Calculated properties

- asymmetric 41.0° grain boundary (1 -11 7)/(3 -3 1) (Σ57) in fcc Ir: GGA-PBEsol (remark: not checked against measurements) γGB 1.96 J m-2
- Σ93 (825)[11-2] symmetric tilt grain boundary in fcc Al: RPBE (remark: the same calculation in r2SCAN missed its lab check) γGB 0.465 J m-2
- Σ57 (445)[1-10] symmetric tilt grain boundary in fcc Cu: GGA-PBEsol (remark: the same calculation in r2SCAN missed its lab check; a lower structure may exist; may depend on the cell's size) γGB 0.602 J m-2